Computed values

Compound & Case & Functional & Remark & Result \\
\hline
substitutional N on an O site with added H near the amorphous SiO2/amorphous InGaZnO4 interface & a-InGaZnO4 side of interface 1, d = 1.3 Å & TASK & one site in one model; the glass itself may hold the carrier; the passivant doesn't stay bonded at the defect; includes a wider rearrangement of the stack; an unsure charge correction; the same calculation in HSE06 missed its lab check & (+6/0) charge transition level above the a-InGaZnO4 VBM 0.97 eV \\
vacant Ga site near the interface of an amorphous Al2O3 overlayer on amorphous InGaZnO4 & a-InGaZnO4 side of interface 1, d = 2.2 Å & HISS & one site in one model; a metastable level in HSE06; an unsure charge correction; the same calculation in HSE06 missed its lab check & (-2/-3) charge transition level above the a-InGaZnO4 VBM 1.93 eV \\